First-principles data

- Be2GeSiN4 in Pc, boron replacing silicon (BSi): the study of a defect (r²SCAN, against HSE06's band edges) defect's formation energy in mid-gap, under the growth that favours it 0.72 eV
- neodymium aluminum oxide perovskite in R-3c: r2SCAN bulk modulus 209 GPa
- Cu2Mg7Zn19Te27 in Imm2: r2SCAN volume 29.1 Å³/atom
- Zr2Si3S in Cmcm: r2SCAN volume 17.0 Å³/atom
- Cs3PbLa4Ta5O21 in P1: r2SCAN volume 17.9 Å³/atom
- Ni6SnSb in Pmm2: r2SCAN net moment 0.00 μB/atom
- Ni3CuZn4 in P4/mmm, (100) surface plane, nonmagnetic calculation: r2SCAN work function 4.15 eV
- CdZnSeS in P3m1: r2SCAN energy of formation -0.83 eV/atom